formula; symmetry; system; functional; remark; result
monoclinic zirconium(IV) oxide; P2₁/c; titanium–yttrium complex (Ti_Zr–Y_Zr), charge 0, spin 1/2, about C1 symmetry, nucleus: O with 3 Zr at 2.05 to 2.17 Å, 2.7 Å from the atom with the most spin; DFT-HSE06; a lower, rearranged state exists; "isotropic ¹⁷O hyperfine coupling a -5.16 MHz; axial ¹⁷O hyperfine coupling b (A∥ = a + 2b) -6.30 MHz; quadrupole coupling eQVzz/h of ¹⁷O -0.53 MHz; field-gradient asymmetry η 0.47; net spin on the atom (in its Voronoi cell) 0.035 electrons; net s spin on the atom (in its PAW sphere) 0.001 electrons"
monoclinic HfO2; P21/c; F on O's site next to Lu on Hf's site, charge +1, spin 1/2, on the O site with 3 Hf at a mean 2.08 Å, about C1 symmetry, nucleus: O with 3 Hf at 2.04 to 2.16 Å, 2.83 Å from the atom with the most spin; PBEsol on HSE06 geometries; -; "isotropic ¹⁷O hyperfine coupling a -3.60 MHz; axial ¹⁷O hyperfine coupling b (A∥ = a + 2b) -8.79 MHz; quadrupole coupling eQVzz/h of ¹⁷O -0.92 MHz; net spin on the atom (in its Voronoi cell) 0.056 electrons"
alpha-aluminum(III) oxide; -; magnesium–zinc complex (Mg_Al–Zn_Al), charge -1, spin 1/2, about C1 symmetry, nucleus: O with 3 Al at 1.83 to 1.94 Å and 1 Zn at 1.92 Å, 3.92 Å from the atom with the most spin; DFT-HSE06; HSE06, which gave the structure, may spread the hole too far; "isotropic ¹⁷O hyperfine coupling a -15.4 MHz; axial ¹⁷O hyperfine coupling b (A∥ = a + 2b) -11.4 MHz; quadrupole coupling eQVzz/h of ¹⁷O 2.54 MHz; field-gradient asymmetry η 0.73; net spin on the atom (in its Voronoi cell) 0.065 electrons; net s spin on the atom (in its PAW sphere) 0.002 electrons"
ordered Hf₀.₅Zr₀.₅O₂; Pc; fluorine–nitrogen complex (F_O–N_O), polar orthorhombic phase, Hf and Zr in alternate (001) planes, charge +1, spin 1/2, on the O site with 1 Hf and 2 Zr at a mean 2.11 Å and the O site with 2 Hf and 1 Zr at a mean 2.11 Å, about C1 symmetry, nucleus: O with 2 Hf at 2.04 to 2.17 Å and 1 Zr at 2.16 Å, 2.63 Å from the atom with the most spin; DD-PBE0 on HSE06 geometries; this charge is never the stable one; "isotropic ¹⁷O hyperfine coupling a -16.6 MHz; axial ¹⁷O hyperfine coupling b (A∥ = a + 2b) -8.37 MHz; quadrupole coupling eQVzz/h of ¹⁷O 1.71 MHz; net spin on the atom (in its Voronoi cell) 0.049 electrons"